tetragonal titanium nickel silicide (TiNiSi₂) in P4/mmm, Ta substitutional on Ti (Ta(Ti)), site fraction 1/8 | GGA-PBEsol | energy of substitution: 0.94 eV
hexagonal MoSSe in P6̄m2, neutral antisite Se on the S sublattice (Se(S)), 24 atoms per supercell | PBE+D3(BJ) | mean outward relaxation of the nearest neighbours around the defect: 0.026 Å | largest atomic shift in the host crystal: 0.026 Å
rhombohedral intermetallic Na₆TlBi in R3̄m, neutral vacancy on the Bi sublattice (V(Bi)), 32 atoms per supercell | GGA-PBEsol | mean outward relaxation of the nearest neighbours around the defect: 0.035 Å | largest atomic shift in the host crystal: 0.261 Å
IrCoSi2 in P21 | SevenNet-l3i5 (machine-learned potential) | formation energy from the elements: -0.58 eV/atom
monoclinic AlVSe₂S₂ in Pm, sheet, 2L | DFT-LDA (remark: doubtful) | DOS within ~0.2 eV of E_F: 0.414 states/eV per atom | spin polarisation of the electronic states near the Fermi level: 29.50 %
MoSeTe in P63mc, sheet, 2 layers | r2SCAN+rVV10 | average nearest-neighbor distance ⟨d_NN⟩: 2.602 Å | thickness t measured between outermost atomic centres: 10.30 Å | mean spacing of neighbouring layers: 6.840 Å
cubic nickel ditelluride in Pa3̄, neutral vacancy on the Te sublattice (V(Te)), 24 atoms per supercell | r²SCAN | theoretical E_gap (HOMO-LUMO): 0.000 eV
rhombohedral Ti₄PdPt₃SnSi₃ in R3m | AM05 | average electron effective mass: 0.59 m0